Simulation summary

formula, space group, functional, direct-transition absorption onset at α = 1 × 10⁴ cm⁻¹ [eV], theoretical absorption edge offset above Eg [eV], direct-transition absorption onset at α = 10 × 10⁴ cm⁻¹ [eV], direct-transition absorption coefficient α(589 nm) [per μm], photovoltaic efficiency limit of a 0.5 μm film from direct optical transitions [%]
Ag2VO2(AsO4), "P-1, triclinic", r²SCAN shifted to the HSE06 gap, 2.96, 0.05, 3.58, 0.00, 4.9
silver indium tungstate, "P2/c, monoclinic", r²SCAN shifted to the HSE06 gap, 3.62, 0.09, 3.69, 0.00, 0.8
BaSrGeO4, "P212121, orthorhombic", r²SCAN shifted to the HSE06 gap, 6.03, 0.20, 6.77, 0.00, 0.0
Fe2WO6, Pbcn, r²SCAN+U shifted to the HSE06 gap, 3.03, 0.14, 3.53, 0.00, 4.3
NaCa2Si3O8(OH), P-1, r²SCAN shifted to the HSE06 gap, 7.33, 0.57, 8.30, 0.00, 0.0
BaZn(CO3)F2, "P63/m, hexagonal", r²SCAN shifted to the HSE06 gap, 7.75, 0.60, 8.71, 0.00, 0.0
LiNiAcF6, P312, r²SCAN+U shifted to the HSE06 gap, 6.67, 0.12, 8.37, 0.00, 0.0
NaMg2In2Cl7, "C2/m, monoclinic", r²SCAN+rVV10 shifted to the HSE06 gap, 4.25, 0.08, 4.33, 0.00, 0.0
RaReH9, "P63/mmc, hexagonal", r²SCAN shifted to the HSE06 gap, 5.72, 0.41, 6.12, 0.00, 0.0
K2Np(PO4)2, "P-3, trigonal", r²SCAN shifted to the HSE06 gap, 4.25, 0.20, 5.69, 0.00, 0.0
Zn3P2S8, "P-4n2, tetragonal", r²SCAN shifted to the HSE06 gap, 3.90, 0.44, 4.58, 0.00, 0.1
strontium bromate, "Cc, monoclinic", r²SCAN shifted to the HSE06 gap, 6.11, 0.07, 6.26, 0.00, 0.0